Computed values

[optB88-vdW//rev-vdW-DF2] CH₃C(CH₃)O adsorbed on the Al-terminated (110) surface of γ-TiAl (remark: the same calculation in rev-vdW-DF2 missed its lab check): ΔE_ads (negative for stable adsorption) = -1.70 eV, formation energy relative to CH₄(g), H₂O(g) and H₂(g) = 1.11 eV
[transition-state theory with Eckart tunneling on PW6B95-D3(BJ)//ωB97X-D3(BJ)] gas-phase silylation MoH2Cp2 + Si2H6 → MoH(SiH3)Cp2 + SiH4 (remark: not checked against measurements; a lower saddle may exist): decadic logarithm of the reaction rate constant in cm³ per molecule per second at 100 °C in the high-pressure limit = -37.3, decadic logarithm of the reaction rate constant in cm³ per molecule per second at 200 °C in the high-pressure limit = -32.4, decadic logarithm of the reaction rate constant in cm³ per molecule per second at 300 °C in the high-pressure limit = -29.2, decadic logarithm of the reaction rate constant in cm³ per molecule per second at 400 °C in the high-pressure limit = -27.0
[scalar-relativistic r2SCAN] isolated neutral Al–Pb atom pair, lowest-lying state found, unrestricted orbitals: total spin squared ⟨S²⟩ at an interatomic distance of 1.2 Å = 0.76, total spin squared ⟨S²⟩ at an interatomic distance of 1.3 Å = 0.76, total spin squared ⟨S²⟩ at an interatomic distance of 1.4 Å = 0.76, total spin squared ⟨S²⟩ at an interatomic distance of 1.5 Å = 0.77, total spin squared ⟨S²⟩ at an interatomic distance of 1.6 Å = 0.77, total spin squared ⟨S²⟩ at an interatomic distance of 1.8 Å = 0.77
[RPBE] cubic TaC, H at an interstitial site, in the most stable geometry along its diffusion pathway (remark: not checked against measurements): Ω_rel = 3.4 Å^3
[LDA on r2SCAN+rVV10 geometries] Be substituting for Al at the 180° domain wall on (10-10) in wurtzite AlN, zigzag inversion domain boundary (IDB*), charge state q = -1, one defect per 185 Å² of wall (remark: not checked against measurements; uncorrected for its images' field, which can attract the wall): defect–domain-wall binding energy (positive = attractive) = 0.149 eV, unsigned energy difference of the defect between the two domains = 0.000 eV
[collision theory for hard spheres 5 Å across] gas-phase oxidative addition IrCp(CO) + HCl → IrHCpCl(CO) (remark: not checked against measurements; no saddle was found, and the real rate may be far lower; needs a change of spin, so may be far slower; may be far slower at low pressure): base-10 logarithm of an upper bound to the singlet-path bimolecular rate constant in cm³ molecule⁻¹ s⁻¹ at 100 °C in the high-pressure limit = -9.4, base-10 logarithm of an upper bound to the singlet-path bimolecular rate constant in cm³ molecule⁻¹ s⁻¹ at 200 °C in the high-pressure limit = -9.4, base-10 logarithm of an upper bound to the singlet-path bimolecular rate constant in cm³ molecule⁻¹ s⁻¹ at 300 °C in the high-pressure limit = -9.3, base-10 logarithm of an upper bound to the singlet-path bimolecular rate constant in cm³ molecule⁻¹ s⁻¹ at 400 °C in the high-pressure limit = -9.3
[optB88-vdW//rev-vdW-DF2] CH₃ overlayer on Al₃Sc(111) with both Al and Sc exposed, lateral cell area: 1.16 nm² (remark: not checked against measurements; at best metastable in rev-vdW-DF2; a forced packing, past saturation): mean energy of adsorption per adsorbed species at 11.2 nm⁻² (more negative = stronger binding, zero = unbound) = -1.56 eV
[HSE06 (partly with r2SCAN force constants) + T-matrix and Boltzmann transport] zinc-blende GaAs in F-43m, Ba on Ga's site, charge -1, Ba relaxed off the site, no free-carrier scattering, 1e20 defects/cm³ (remark: the same calculation in r2SCAN missed its lab check on dopants that give free carriers; the defect's scattering is probably a little low; from a small supercell, whose images affect the defect strongly; rough, as an atom is too loosely held to be harmonic): mode-averaged phonon-defect scattering rate at ν = 0.5 THz = 2.5 ns⁻¹, mode-averaged phonon-defect scattering rate at ν = 1 THz = 15 ns⁻¹, mode-averaged phonon-defect scattering rate at ν = 1.5 THz = 110 ns⁻¹, mode-averaged phonon-defect scattering rate at ν = 2 THz = 110 ns⁻¹, mode-averaged phonon-defect scattering rate at ν = 3 THz = 77 ns⁻¹, mode-averaged phonon-defect scattering rate at ν = 4 THz = 27 ns⁻¹
[r2SCAN meta-GGA] diamond cubic Si, Re at an interstitial site, ground-state configuration in each charge state: ε(+1/0) − E_v = 0.50 eV, dε(+1/0)/dP, referenced to the VBM = -12 meV/GPa, pressure dependence of the (+1/0) level depth below E_C, d(E_C − E_T)/dP = -6 meV/GPa [experiment: Si (Fd-3m): defect level below the conduction band = 0.35 eV (for Re, donor, probably interstitial)]
[scalar-relativistic r2SCAN] isolated neutral K–V atom pair, lowest-energy state found, classical scattering from the repulsive branch, V incident on K at rest, as a function of laboratory energy (remark: not checked against measurements): nuclear stopping cross-section ε_n at an incident energy of 230 eV = 378 eV Å², nuclear stopping cross-section ε_n at an incident energy of 691 eV = 649 eV Å², nuclear stopping cross-section ε_n at an incident energy of 2303 eV = 1080 eV Å², nuclear stopping cross-section ε_n at an incident energy of 6909 eV = 1490 eV Å²
[RPBE] C at the bcc Mo Σ11 (332)[1-10] symmetric tilt boundary, 1 solute atom per 0.93 nm² (remark: only its sign in r2SCAN was checked against measurements): ΔW_sep per solute atom (Rice-Wang), as-cleaved solute site, negative for embrittlement = 0.74 eV
[ωB97M-V//ωB97X-D3(BJ)] gas-phase electron-impact dissociative ionization TaOCl + e⁻ → O⁺ + TaCl + 2e⁻ (remark: not checked against measurements; a ground state's spin is unsure; spin-contaminated; lacks the spin-orbit correction): thermodynamic threshold energy at 0 K = 21.80 eV